Computed values

Within DFT (PBEsol), Zr₂PbP (P6₃/mmc, no. 194) ((101̄0) in-plane biaxial strain of -1.5%) (remark: doubtful: the average over energy may be far from the value at the Fermi level itself, and can even change the other way) is found to have an electronic density of states near the Fermi level (within about 0.2 eV) of 0.682 states/eV per atom. OsTlBr₆ (R3̄m, no. 166) (+0.75% uniaxial strain parallel to [112̄0]) was studied in SevenNet-0 (machine-learned potential), where its energy relative to the unstrained structure equals 0.023 meV per atom and its uniaxial stress (tension positive) equals 0.028 GPa. FeB (Cmcm) (+1% uniaxial strain along [010]) was studied in PBEsol+DMFT, where its long-time d-shell moment in the paramagnet (maximum over sites) equals 0.805 Bohr magnetons, its max. d-shell μ_inst equals 1.846 Bohr magnetons and its ratio of the quasiparticle effective mass to the band mass equals 2.359. W₂Ta₃Ni (P4/mmm, no. 123) was studied in EAM (force field), where its bulk modulus B equals 213 GPa. CrW₃C₂N₂ (P6̄m2, no. 187) was studied in DFT (PBEsol), where its reflectivity R(λ = 589 nm) equals 55.48 %, its real part of the complex refractive index at 589 nm equals 3.436 and its real part of the complex refractive index at 193 nm equals 2.071. Within PET-OMat-S (machine-learned potential), Zr₂CoGe (P2₁/m, no. 11) ((010) in-plane biaxial strain of +1%) is found to have a cell volume per atom of 18.1 A^3/atom. MnAl₂SnO₆ (R3, no. 146) was studied in DFT (PBEsol), where its Voigt–Reuss–Hill shear modulus equals 97.14 GPa, its Young's modulus E in the Hill approximation equals 248.8 GPa, its stiffness matrix element C11 equals 367.8 GPa, its stiffness matrix element C12 equals 158.2 GPa, its stiffness matrix element C13 equals 100.1 GPa and its stiffness matrix element C33 equals 281.3 GPa. Hf₂ZrSnTe₆S₂ (P2/m, no. 10) was studied in rev-vdW-DF2, where its formation enthalpy equals -0.84 eV/atom. Ti₃Pd₅ (P4/mmm, no. 123) (uniaxially strained by +2.4% along [100], zero transverse strain) was studied in HSE06 hybrid DFT, where its electronic density of states near the Fermi level (within about 0.2 eV) equals 0.469 states/eV per atom, its energy relative to the unstrained structure equals 5.770 meV per atom and its uniaxial stress (tension positive) equals 4.957 GPa. Within r2SCAN meta-GGA, In₃GaAl₂Sb₆ (Pmm2, no. 25) is found to have a length of lattice vector a of 4.493 angstrom, a unit-cell edge length b of 13.48 angstrom, a c lattice constant of 6.365 angstrom, a mass per unit volume of 5.162 g/cm^3 and a ⟨dNN⟩ of 2.721 angstrom. TaNO2F6 (C2/m) was studied in BEEF-vdW, where its formation enthalpy equals -2.23 eV/atom. Within MACE-MPA-0 (machine-learned potential), zircon-type scandium vanadate (I4₁/amd, no. 141) ((110) in-plane biaxial strain of +1.5%) is found to have an energy relative to the unstrained structure of 3.462 meV per atom and an average in-plane normal stress (+ tensile, − compressive) of 2.961 GPa. Within HSE06 hybrid DFT, Ba₂LaNbO₆ (C2/m, no. 12) (-1.5% uniaxial strain parallel to [010]) is found to have a calculated electronic band gap of 4.65 eV. Cu2HgIn2Se5 (Cm) was studied in MACE-MPA-0+D3(BJ) (machine-learned potential), where its formation enthalpy equals -0.36 eV/atom. Within BEEF-vdW, VMo₈ (I4/mmm, no. 139) ((001) in-plane biaxial strain of +1.6%) is found to have an electronic density of states near the Fermi level (within about 0.2 eV) of 0.593 states/eV per atom, an energy relative to the unstrained structure of 11.53 meV per atom and an average in-plane normal stress (+ tensile, − compressive) of 7.305 GPa. Within TASK, Ga4NPAs2 (P-4m2) is found to have an absorption edge at α = 10 μm⁻¹ of 2.240 eV, a reflectivity R(λ = 589 nm) of 28.71 %, a real part of the complex refractive index at 589 nm of 3.269, an optical extinction coefficient at a wavelength of 589 nm of 0.344, a real part of the complex refractive index at 193 nm of 2.201 and an optical extinction coefficient at a wavelength of 193 nm of 2.702. Within r²SCAN+rVV10, Pb₄MgS₃Se₂ (I4mm, no. 107) ([100], [001] shear strain component = +3%) (remark: doubtful: the cells may differ in a second way, such as a distortion that only some of them made, so their differences needn't come from the stated change) is found to have a calculated lowest direct band-gap energy E_dir of 0.928 eV. LiAl₂TaO₆ (R3̄, no. 148) was studied in BEEF-vdW, where its effective mass of electrons equals 1.75 m_0. BaAs (P6₃/mmc, no. 194) was studied in vdW-DF-C09, where its cell volume per atom equals 34.6 A^3/atom. Li₄HgP₂ (R3̄m, no. 166) was studied in MACE-MPA-0 (machine-learned potential), where its formation enthalpy equals -0.54 eV/atom. Within r2SCAN meta-GGA, Ba4TiRu3O12 (R-3m) (at 7.5 GPa) is found to have a cell volume per atom of 12.9 A^3/atom. Mn3Ir2PdNi6 (Pmm2) was studied in DFT (PBEsol), where its electronic density of states near the Fermi level (within about 0.4 eV) equals 1.096 states/eV per atom, its spin polarisation in the vicinity of the Fermi level equals 22.61 % and its largest local magnetic moment (spin contribution) equals 3.292 Bohr magnetons. Within r2SCAN meta-GGA, RhGa2 (Fm-3m) (on the lattice of RhSn2) is found to have a bulk modulus B of 19 GPa. MgCd₂Zn₂O₅ (I4̄m2, no. 119) (under biaxial strain of +1.6% in the (001) plane, other dimensions fixed) was studied in SCAN+rVV10, where its energy relative to the unstrained structure equals 5.243 meV per atom and its average in-plane normal stress (+ tensile, − compressive) equals 4.116 GPa.